According to hybrid DFT (HSE06), interstitial hydrogen near the Al2O3/Ge(001) heterointerface (0.5 Å into the amorphous Al2O3 from interface 2, the lower (001) face of Ge against Al2O3, bonded to 1 O at charge +1, bonded to 1 O at charge -1) (remark: one site in one model) has an integrated spin density in charge state +1 of 0.00 μ_B, a H–O bond length, the shortest bond of the H atom, in charge state +1 of 0.973 Å and an IAO charge of the H atom, charge state +1 of 0.39 e.

At the RPBE//r2SCAN+rVV10 level, a neutral Se atom on Ge's site in 2×1-reconstructed clean Ge(001) (cell cross-section 1.28 nm² parallel to the surface) (remark: r2SCAN+rVV10 missed its lab check; may include the trapping of the dopant's carrier) shows an E(top layer) − E(layer 9) of -2.60 eV, a segregation energy from layer 9 to layer 2, negative if favorable of -1.13 eV, a third-layer segregation energy between the dimer rows, referenced to the ninth layer, negative if favourable of -0.43 eV, an energy change on moving the atom from the ninth to the third layer, beneath a dimer row of -1.00 eV, an E_seg(9→4), inter-row site, negative = favourable of -0.38 eV and an energy of the atom in the sixth layer relative to the ninth layer of -0.17 eV.